Computed values

## alpha-Ga₄GeO₈
r2SCAN+rVV10 results
E_f: -2.08 eV/atom

## Cu1 Ho2 Rh1 (P2₁/m, #11)
r2SCAN+rVV10 results
E_f: -0.62 eV/atom